With GFN1-xTB (tight binding), we obtain for SnCSi6 (No. 8) an average volume per atom of 19.7 Å³/atom.
Calculations on NiLaO2 (No. 123) (-1.6% equibiaxial strain in (001)) with DFT (r2SCAN) (remark: doubtful) yield an average volume per atom of 12.9 Å³/atom.
With DFT (r2SCAN), we obtain for CdRbCs2F6 (No. 12) an average volume per atom of 21.2 Å³/atom.
Calculations on Zn5CdS4Se2 (No. 156) with DFT-PBEsol yield an average volume per atom of 21.1 Å³/atom.